Simulation summary

When a single Si adatom on Ru(10-10) is calculated with transition-state theory on RPBE with PBEsol's prefactor (remark: the same calculation in r2SCAN+rVV10 missed its lab check on barriers; the program warned about an electronic state; the slab's magnetism may be an artefact), the site-to-site jump frequency per path along the second-easiest direction at 25 °C is 2.3e-07 s⁻¹, the site-to-site jump frequency per path along the second-easiest direction at 100 °C is 0.0017 s⁻¹, the site-to-site jump frequency per path along the second-easiest direction at 250 °C is 45 s⁻¹ and the site-to-site jump frequency per path along the second-easiest direction at 400 °C is 13000 s⁻¹.